First-principles data

Compound, Space group, Theory, Remark, Formation energy [eV/atom]
KBaGeO₃F, "P-6m2, hexagonal", SevenNet-0 (machine-learned potential), -, -2.22
Na₂ZnSnTe₄, "I-4, tetragonal", PET-OMat-S (machine-learned potential), -, -0.55
NbWTi2Te8, Pmm2, r2SCAN+rVV10, -, -0.50
Hf₃PtS₄Te₄, "P2/m, monoclinic", DFT-LDA, doubtful: it includes the strain energy of another functional's geometry, -0.89
Na2AlH5, P4/mmm, HSE, -, -0.17
Ba₂TiSTe₂Se, "Immm, orthorhombic", HSE, doubtful: it includes the strain energy of another functional's geometry, -1.73
CrPb₄S₂Te₃, "I4mm, tetragonal", GGA-PBEsol, -, -0.26
Cr₂CdC, "R3m, rhombohedral", r2SCAN+rVV10, -, 0.11
PdNi₁₂Ag₃, "P4/mmm, tetragonal", MS-B86bl, doubtful: it includes the strain energy of another functional's geometry, 0.19
Bi2SnO5, Cmc21, DFT-LDA, doubtful: it includes the strain energy of another functional's geometry, -1.58
La₂RuTiO₆, "P4/mmm, tetragonal", r²SCAN, -, -2.97
Ca₃NbAu₄, "P4/mmm, tetragonal", r²SCAN, -, -0.52